Simulation summary

## dissociation of adsorbed MoCl4 into adsorbed MoCl3 and Cl on O-precovered Mo(110) (6.2 O atoms per nm²), simulation cell of 1.12 nm² in the surface plane
harmonic transition-state theory on r2SCAN+rVV10//rev-vdW-DF2 results
remark: the same calculation in rev-vdW-DF2 missed its lab check on clean surfaces' barriers; the layer rearranges into a higher form than its reference, and a lower one may exist; may be too fast, as any rise to the separated fragments isn't counted
log10 of the reactive sticking coefficient at 300 °C, neglecting site blocking by the layer: 0.0

## the reaction Ru(acac)3* → Ru(acac)2* + acac* on Ru(0001) precovered with 5.0 H per nm², 1.59 nm² cell, acac: acetylacetonate
harmonic transition-state theory on RPBE//rev-vdW-DF2 results
remark: the search may have missed a lower arrangement of the layer; any barrier to entering the layer is left out; DFT didn't follow the whole path; may be too fast, as any rise to the separated fragments isn't counted
log10 of the reactive sticking coefficient at 300 °C, neglecting site blocking by the layer: -24.4